Compound; System; Theory; Remark; Mean initial-state O 1s binding-energy shift (relative to the same atoms without the defect) [eV]
amorphous gallium-zinc oxide (1:5 Ga:Zn); "15 O atoms (those within 4 Å of the defect) at an O vacancy holding one H (charge -1; as H on metal; the missing O was bonded to 1 Ga and 3 Zn; nearest metals Ga at 1.6 Å, Zn at 1.8 Å, Zn at 2.1 Å, Zn at 2.7 Å and Ga at 3.2 Å)"; r²SCAN; "not checked against measurements; a learned potential made the glass; metals trap two of the electrons, and in HSE06 such forms are almost never as stable as charge +1; without the cell's charged background, about 0.2 eV higher per unit of positive charge"; -0.09
amorphous indium-zinc oxide (1:2 In:Zn); "14 non-hydroxyl O atoms (those within 4 Å of the defect) at interstitial H (charge -1; as a hydroxyl; nearest metals In at 2.4 Å, Zn at 2.5 Å, Zn at 2.5 Å, In at 2.6 Å and Zn at 3.4 Å)"; r²SCAN; "not checked against measurements; a learned potential made the glass; it may ionize in a larger cell; metals trap two of the electrons, and in HSE06 such forms are almost never as stable as charge +1; without the cell's charged background, about 0.2 eV higher per unit of positive charge"; -0.08
amorphous gallium-zinc oxide (1:1 Ga:Zn); "10 non-hydroxyl O atoms (those within 4 Å of the defect) at interstitial H (charge +1; as a hydroxyl; nearest metals Zn at 2.4 Å, Zn at 2.4 Å, Zn at 2.4 Å, Zn at 2.7 Å and Ga at 2.7 Å)"; r²SCAN; "not checked against measurements; a learned potential made the glass; without the cell's charged background, about 0.2 eV higher per unit of positive charge"; 0.00
amorphous In2O3; "17 non-hydroxyl O atoms (those within 4 Å of the defect) at an O vacancy holding two H (charge +2; as one H on metal and a hydroxyl; the missing O was bonded to 3 In; nearest metals In at 2.2 Å, In at 2.3 Å, In at 2.4 Å, In at 3.2 Å and In at 3.2 Å)"; r²SCAN; "not checked against measurements; a learned potential made the glass; without the cell's charged background, about 0.2 eV higher per unit of positive charge"; 0.21
amorphous In-Ga-Zn oxide (In:Ga:Zn = 10:1:1); "10 O atoms (those within 4 Å of the defect) at an O vacancy (charge +2; the missing O was bonded to 2 In and 2 Zn; nearest metals Zn at 2.2 Å, In at 2.3 Å, In at 2.5 Å, Zn at 2.5 Å and In at 3.4 Å)"; r²SCAN; "not checked against measurements; a learned potential made the glass; without the cell's charged background, about 0.2 eV higher per unit of positive charge"; 0.05
amorphous indium-gallium oxide (3:1 In:Ga); "13 O atoms (those within 4 Å of the defect) at an O vacancy (charge 0; the missing O was bonded to 2 In and 1 Ga; nearest metals In at 1.9 Å, In at 2.1 Å, Ga at 2.1 Å, In at 3.4 Å and In at 3.5 Å)"; r²SCAN; "not checked against measurements; a learned potential made the glass; it may ionize in a larger cell"; 0.08